Simulation summary

r2SCAN+rVV10 run on paraelectric LiNbO₃ (#167) finished: incompressibility = 164 GPa [measured: LiNbO3 (R3c): bulk modulus = 112 GPa]
DFT-r2SCAN run on Zr₅CuIn₃ (#189), spin-paired calculation finished: average volume per atom = 21.4 Å³ per atom
RPA on RPBE's orbitals, for r2SCAN+rVV10's lowest face run on alpha-LiAlO₂ (#166) finished: surface energy γ (RPA) = 1.10 J m⁻²
DFT (LDA) run on Ni₂Te (#164) finished: incompressibility = 66 GPa
r2SCAN+rVV10 run on Sc₂BiSe (#194), (10-11) surface finished: work function φ = 4.13 eV
r2SCAN+rVV10 run on ScSnO₂ (#166) finished: elongation of the Wulff shape = 1, flatness of the Wulff construction = 1.24, area fraction of the dominant facet family in the Wulff shape = 37 %, weighted surface energy of the Wulff shape = 0.963 J m⁻², ΔE_f (5 nm particle) = -2.582 eV per atom, sphericity Ψ of the equilibrium particle shape = 0.92
r2SCAN+rVV10 run on Cu₈Ge₃ (#12) finished: crystal density = 8.83 g/cm³, decomposition energy (negative if stable) = 48 meV/atom, cohesive energy = 4.06 eV per atom, electronic density of states at the Fermi level N(E_F) = 0.31 per eV per atom
DFT-r2SCAN run on FeCu₃Al₆ (#156) finished: crystal density = 4.72 g/cm³, decomposition energy (negative if stable) = 19 meV/atom, cohesive energy = 4.02 eV per atom, electronic density of states at the Fermi level N(E_F) = 0.25 per eV per atom
HSE06 with spin-orbit coupling where it matters, averaged at 300 K, over all directions run on RuGa₂ (#70) finished: direction-averaged hole mass from HSE06 = 0.19 m_e
G0W0@r2SCAN (with r2SCAN's spin-orbit coupling added) run on KZnScTe₃ (#63) finished: calculated G0W0+SOC direct band gap = 2.03 eV, calculated minimum direct gap minus fundamental gap from G0W0 with spin-orbit coupling = 0.02 eV
r2SCAN+rVV10 run on Ga₂TeSe₂ (#109) finished: heat of formation = -0.60 eV per atom
DFT-r2SCAN run on TaZnAl (#38), (100) surface finished: γ_surf = 2.01 J m⁻²
py-sc-fermi, on r2SCAN's energies with HSE06's band edges run on CaGeO₃ (#63) (remark: or less) finished: common logarithm of the number of conduction electrons per cubic centimetre at 300 K = 0.00
DFT-HSE06 run on HfMoSb₄ (#8) finished: calculated energy band gap = 0.00 eV
DFT-r2SCAN run on Zr₂NiCu (#11) finished: magnetic moment = 0.00 Bohr magnetons per atom
r2SCAN+rVV10 run on BaZnIn (#12) finished: average volume per atom = 28.5 Å³ per atom
DFT-r2SCAN run on Zr₅Al₃N (#193), boron interstitial (remark: with a doubt in its output) finished: single-atom boron binding energy in the host = -0.19 eV
r2SCAN+rVV10 run on Lu₄AsS₃ (#139) finished: average volume per atom = 20.0 Å³ per atom
DFT-r2SCAN run on Na₃W₂N₅ (#80), (101) surface (remark: may be polar) finished: γ_surf = 1.08 J m⁻²
DFT-r2SCAN run on CaPt₂Zn₄ (#136) finished: calculated energy band gap = 0.00 eV
DFT-r2SCAN run on TbNiGa₄ (#63), (112) surface, spin-paired calculation finished: γ_surf = 1.09 J m⁻²
DFT-r2SCAN run on Zr6As2O (C2/m), (20-1) surface finished: work function φ = 3.44 eV
DFT-r2SCAN run on Y₃AsS₂ (#71) finished: magnetic moment = 0.00 Bohr magnetons per atom
DFT-r2SCAN run on CaZn (Cmcm) (remark: another defect is cheaper) finished: formation energy of the most stable exchange antisite pair = 1.89 eV